First-principles data

We ran DD-PBE0 on HSE06 geometries on an As interstitial in cubic gallium arsenide (charge 0, spin 1/2, about Cs symmetry, nucleus: As with 1 As at 2.38 Å and 3 Ga at 2.38 to 2.59 Å, part of the defect, 2.38 Å from the atom with the most spin) (remark: the isotropic part lacks core polarization) and found that its A_iso(⁷⁵As) is -30.7 MHz and its b(⁷⁵As) (anisotropic hf term, A∥ = a + 2b) is 82.3 MHz.